BaRuVO6 in P312 by r²SCAN → separation of the two highest valence bands in the VBM spin channel 0.10 eV
AgPdF4 in C2/c by r²SCAN → separation of the two highest valence bands in the VBM spin channel 0.00 eV
Li3Mg2IrO6 in C2/m by r²SCAN → separation of the two highest valence bands in the VBM spin channel 0.32 eV
Na2MnNpS4 in P2/m by r²SCAN → separation of the two highest valence bands in the VBM spin channel 0.22 eV
LaInIrO6 in P-31c by r²SCAN → separation of the two highest valence bands in the VBM spin channel 0.00 eV
K2CoCl2F4 in C2/m by r2SCAN+U → separation of the two highest valence bands in the VBM spin channel 0.00 eV
AgCrMo2O8 in P-3m1 by r2SCAN+U → separation of the two highest valence bands in the VBM spin channel 0.01 eV
BaCo(PO4)2 in R-3 by r2SCAN+U → separation of the two highest valence bands in the VBM spin channel 0.00 eV
Li3Ni2(CO3)4 in P1 by r2SCAN+U → separation of the two highest valence bands in the VBM spin channel 0.69 eV
MnSbSe2Br in Pnma by r2SCAN+rVV10 → separation of the two highest valence bands in the VBM spin channel 0.02 eV
Rb2CuBr2Cl4 in I4/mmm by r2SCAN+rVV10 → separation of the two highest valence bands in the VBM spin channel 0.57 eV
K2PuAl2Sb4 in C2/m by r2SCAN+rVV10 → separation of the two highest valence bands in the VBM spin channel 0.06 eV